{"formula": "orthorhombic Ni6CoPt", "sg": "Pmm2", "xc": "DFT-PBEsol", "formation energy [eV/atom]": -0.01}